DFT results

Q: What does r²SCAN give for Cl on O's site in amorphous Ga2O3 (at an O site originally bonded to Ga at 1.86 Å, Ga at 1.86 Å, Ga at 1.89 Å) (remark: a learned potential made the glass; not checked against measurements; one site in one model; one of its charges may have a lower form; may include the glass's own relaxation; includes a lasting rearrangement of the glass)?
A: The (−/+) transition level below the conduction band is -0.45 eV.